[r2SCAN+rVV10] rutile TiO2 supercell (8 formula units) with 1 Zr substituting for Ti, (110) film coherently strained to MoO2, space group Cm (remark: not checked against measurements; for one orientation of the dopants): VBM O fraction = 0.93, VBM Ti fraction = 0.06, fraction of Ti character at the bottom of the conduction band = 0.86, fraction of O character at the bottom of the conduction band = 0.08, fraction of Zr character at the bottom of the conduction band = 0.05
[PBEsol on r2SCAN+rVV10 geometries] anatase polymorph of TiO2 with substitution of 1 Ti by Er and 1 O by F in every 8 formula units, lowest arrangement found, stress-free, space group Cmm2, the ideal anatase cell's axes a ≤ b (remark: not checked against measurements): mean Z*aa(O) = -2.85 e, mean Born charge of oxygen in the b direction = -3.25 e, avg. O Born effective charge (BEC, cc component) = -2.81 e, mean Z*aa(F) = -3.52 e, mean Born charge of fluorine in the b direction = -0.87 e, avg. F Born effective charge (BEC, cc component) = -0.91 e
[binary-encounter-Bethe (BEB) theory on Hartree-Fock orbitals with an ωB97M-V threshold] gaseous NiCp2, name: bis(cyclopentadienyl)nickel (remark: not checked against measurements; its ionization threshold is unsure; Hartree-Fock's electronic state may differ from DFT's): 8 eV total electron ionisation (EI) cross-section = 0.266 Å², 10 eV total electron ionisation (EI) cross-section = 1.16 Å², 12 eV total electron ionisation (EI) cross-section = 2.59 Å², 15 eV total electron ionisation (EI) cross-section = 4.63 Å², 20 eV total electron ionisation (EI) cross-section = 9.24 Å², 30 eV total electron ionisation (EI) cross-section = 16.4 Å²
[DFT-r2SCAN] SiGe (space group F-43m) doped with 3.7×10²⁰ cm⁻³ N occupying 1.56% of the Si sublattice, neutral dopants arranged periodically in an ordered alloy, cell fixed to the undoped r2SCAN cell (remark: not checked against measurements): mean Δa/a0 (free cell) = -0.233 %, dopant lattice expansion coefficient β = (Δa/a)/N = -6.35 Å³, theoretical bandgap variation arising from impurity-induced lattice strain alone = -0.011 eV